DFT results

Crystal, Space group, Case, Method, Result
Sn₆SiO₈, I4̄m2, -, HSE06, calculated largest spacing between adjacent energy levels near the Fermi level 2.208 eV; calculated energy separation between the highest filled and lowest empty states 2.208 eV
HfZrBiSb, P3̄m1, "(112̄0) surface plane, film thickness 8.2 Å", r²SCAN, work function φ 4.40 eV